formula  space group  case  method  remark  result
tetragonal YBi(PO$_{4}$)$_{2}$  I$\bar{4}$m2, No. 119  vanadium-on-Y substitution, at the chemical potential limit most favorable to the defect  r²SCAN with HSE06 band edges  further charges may be stable  charge-state +2 formation energy (E$_{F}$ at the VB maximum) 0.11 eV; charge-state +1 formation energy (E$_{F}$ at the VB maximum) 0.26 eV; charge-state 0 formation energy (E$_{F}$ at the VB maximum) 1.54 eV; charge-state -1 formation energy (E$_{F}$ at the VB maximum) 4.52 eV; charge-state -2 formation energy (E$_{F}$ at the VB maximum) 10.37 eV; charge-state -3 formation energy (E$_{F}$ at the VB maximum) 15.69 eV
PbSnTe2  R3m  Pb on Sn's site, in the growth that favours it most  r²SCAN+rVV10 with HSE06 band edges  further charges may be stable  charge-state 0 formation energy (E$_{F}$ at the VB maximum) 0.01 eV
triclinic Nb$_{2}$MoO$_{8}$  P1, No. 1  Mo-on-Nb antisite defect, 1a site, fractional coordinates 0, 0, 0, growth limit where the defect forms most readily  r²SCAN with HSE06 band edges  further charges may be stable  charge-state +1 formation energy (E$_{F}$ at the VB maximum) -2.23 eV; charge-state 0 formation energy (E$_{F}$ at the VB maximum) 0.21 eV
titanite-type CaGe$_{2}$O$_{5}$  C2/c, No. 15  Sb-on-Ge substitution, 4a site, fractional coordinates 0, 0, 0, growth limit where the defect forms most readily  r²SCAN with HSE06 band edges  -  charge-state +1 formation energy (E$_{F}$ at the VB maximum) -2.65 eV; charge-state -1 formation energy (E$_{F}$ at the VB maximum) 5.69 eV
orthorhombic Hf$_{3}$O$_{3}$N$_{2}$  Cmcm, No. 63  Cl-on-O substitution, 8f position, fractional coordinates 0, 0.04, 0.12, synthesis conditions most favouring the defect  r²SCAN with HSE06 band edges  -  charge-state +1 formation energy (E$_{F}$ at the VB maximum) -0.97 eV; charge-state 0 formation energy (E$_{F}$ at the VB maximum) 2.54 eV; charge-state -1 formation energy (E$_{F}$ at the VB maximum) 6.25 eV
trigonal YSc$_{2}$N$_{3}$  P$\bar{3}$m1, No. 164  Y-on-Sc antisite defect, at the chemical potential limit most favorable to the defect  r²SCAN with HSE06 band edges  -  charge-state 0 formation energy (E$_{F}$ at the VB maximum) 0.23 eV
orthorhombic Ga$_{2}$Al$_{2}$As$_{2}$O$_{9}$  Pbam, No. 55  Ge-on-As substitution, at the chemical potential limit most favorable to the defect  r²SCAN with HSE06 band edges  -  charge-state +1 formation energy (E$_{F}$ at the VB maximum) 0.39 eV
hexagonal BaZn(CO$_{3}$)F$_{2}$  P6$_{3}$/m, No. 176  S-on-F substitution, at the chemical potential limit most favorable to the defect  r²SCAN with HSE06 band edges  further charges may be stable  charge-state +2 formation energy (E$_{F}$ at the VB maximum) -0.33 eV
wurtzite GaN  P63mc  Ga on N's site, in the growth that favours it most  r²SCAN with HSE06 band edges  -  charge-state +4 formation energy (E$_{F}$ at the VB maximum) 0.73 eV; charge-state +2 formation energy (E$_{F}$ at the VB maximum) 2.62 eV
SrAl2GeO6  C2/c  Ni on Al's site, in the growth that favours it most  r²SCAN with HSE06 band edges  -  charge-state +1 formation energy (E$_{F}$ at the VB maximum) 0.38 eV; charge-state 0 formation energy (E$_{F}$ at the VB maximum) 1.29 eV
tetragonal double perovskite barium yttrium tantalate  -  Mg-on-Y substitution, at the chemical potential limit most favorable to the defect  r²SCAN with HSE06 band edges  -  charge-state 0 formation energy (E$_{F}$ at the VB maximum) 1.23 eV
orthorhombic Ba(NO$_{3}$)Cl  Pnma, No. 62  La-on-Ba substitution, μ$_{i}$ fixed by the host's decomposition phases  r²SCAN with HSE06 band edges  -  charge-state +1 formation energy (E$_{F}$ at the VB maximum) -0.72 eV; charge-state 0 formation energy (E$_{F}$ at the VB maximum) 3.16 eV; charge-state -1 formation energy (E$_{F}$ at the VB maximum) 7.37 eV
triclinic niobia  P1, No. 1  Cl-on-O substitution, 1a site, fractional coordinates 0.62, 0.4, 0.85, growth limit where the defect forms most readily  r²SCAN with HSE06 band edges  further charges may be stable  charge-state +1 formation energy (E$_{F}$ at the VB maximum) -1.54 eV; charge-state 0 formation energy (E$_{F}$ at the VB maximum) 1.35 eV
delta′-strontium metasilicate  -  Mn-on-Sr substitution, at (0.26, 0.59, 0.34), Wyckoff 4e, for the growth condition that minimizes the defect's E$_{f}$  r²SCAN with HSE06 band edges  further charges may be stable  charge-state +2 formation energy (E$_{F}$ at the VB maximum) -1.22 eV; charge-state +1 formation energy (E$_{F}$ at the VB maximum) -0.78 eV; charge-state 0 formation energy (E$_{F}$ at the VB maximum) 1.09 eV
hexagonal silver aluminum oxide  P6$_{3}$/mmc, No. 194  Si-on-Al substitution, μ$_{i}$ fixed by the host's decomposition phases  r²SCAN with HSE06 band edges  further charges may be stable  charge-state +1 formation energy (E$_{F}$ at the VB maximum) -0.28 eV
monoclinic AgCdInS$_{3}$  Cm, No. 8  Mn-on-In substitution, at the chemical potential limit most favorable to the defect  r²SCAN+rVV10 with HSE06 band edges  -  charge-state 0 formation energy (E$_{F}$ at the VB maximum) 0.68 eV; charge-state -1 formation energy (E$_{F}$ at the VB maximum) 1.07 eV